| Crystal | Space group | Functional | Result |
|---|---|---|---|
| Ni$_{3}$Sb$_{2}$Te$_{2}$ | Cm | DFT-r2SCAN | r2SCAN electron-phonon resistivity at room temperature in the lowest-resistivity direction 16.63 uOhm cm; ratio of the largest to the smallest principal resistivity calculated with r2SCAN 2.65; phonon-limited resistivity at 77 K from the Ziman formula (r2SCAN) 3.98 uOhm cm; temperature coefficient of the phonon-limited resistivity at room temperature in r2SCAN 0.352 % per K; Drude momentum relaxation time at room temperature calculated with r²SCAN 12.3 fs; r2SCAN plasma frequency 4.28 eV |
| Zr$_{4}$ON | P-3m1 | DFT-r2SCAN | r2SCAN electron-phonon resistivity at room temperature in the lowest-resistivity direction 38.17 uOhm cm; ratio of the largest to the smallest principal resistivity calculated with r2SCAN 1.61; ρ$_{ph}$(77 K) from Ziman's resistivity formula 5.83 uOhm cm; temperature coefficient of the phonon-limited resistivity at room temperature in r2SCAN 0.394 % per K; Drude momentum relaxation time at room temperature calculated with r²SCAN 9.5 fs; r2SCAN plasma frequency 3.17 eV |
| V$_{2}$BC | Cmcm | DFT-r2SCAN | r2SCAN electron-phonon resistivity at room temperature in the lowest-resistivity direction 24.75 uOhm cm; ratio of the largest to the smallest principal resistivity calculated with r2SCAN 1.58; phonon-limited resistivity at 77 K from the Ziman formula (r2SCAN) 2.79 uOhm cm; temperature coefficient of the phonon-limited resistivity at room temperature in r2SCAN 0.431 % per K; Drude momentum relaxation time at room temperature calculated with r²SCAN 8.5 fs; r2SCAN plasma frequency 4.24 eV |
| Zr$_{4}$BN | I-4m2 | DFT-r2SCAN | r2SCAN electron-phonon resistivity at room temperature in the lowest-resistivity direction 49.86 uOhm cm; ratio of the largest to the smallest principal resistivity calculated with r2SCAN 1.60; phonon-limited resistivity at 77 K from the Ziman formula (r2SCAN) 7.32 uOhm cm; temperature coefficient of the phonon-limited resistivity at room temperature in r2SCAN 0.407 % per K; Drude relaxation time at room temperature 7.59 fs; r2SCAN plasma frequency 3.36 eV |